PET-OMat-S (machine-learned potential) gives Zr4SiC5 in R3m (remark: doubtful: it includes the strain energy of another functional's geometry) an E_f of 0.22 eV atom⁻¹. RPA@r2SCAN gives monoclinic IrSn in P21/c (remark: doubtful: it includes the strain energy of another functional's geometry) an E_f of -0.16 eV atom⁻¹. AM05 gives NaInSbH in P63mc (remark: doubtful: it includes the strain energy of another functional's geometry) an E_f of -0.18 eV atom⁻¹. HSE06 gives triclinic NaSeO4 in P-1 an E_f of -0.92 eV atom⁻¹.